Calculated properties

* Ga₄SiO₈ (space group C2/m, no. 12), +3% biaxial strain in the (001) plane: PBEsol (remark: without LO-TO splitting) ω_max(Γ) 839 1/cm
* SrAl4O7 (space group C2/c), +2% biaxial strain in the (001) plane: PBEsol (remark: without LO-TO splitting) ω_max(Γ) 910 1/cm
* GdMoN₃ (space group Cmcm, no. 63): PBEsol (remark: without LO-TO splitting) ω_max(Γ) 913 1/cm
* Ga₃BP₃Sb (space group Amm2, no. 38): PBEsol (remark: without LO-TO splitting) ω_max(Γ) 619 1/cm
* Ba₂IrZnN (space group P4/mmm, no. 123): HISS (remark: without LO-TO splitting) ω_max(Γ) 803 1/cm
* RbLuS2 (space group P63/mmc), on the lattice of RbScS2: r²SCAN (remark: without LO-TO splitting) ω_max(Γ) 316 1/cm
* Mg2LaAs2 (space group P-3m1): PBEsol (remark: without LO-TO splitting) ω_max(Γ) 274 1/cm
* AgZnGe (space group F4̄3m, no. 216): rev-vdW-DF2 (remark: without LO-TO splitting) ω_max(Γ) 158 1/cm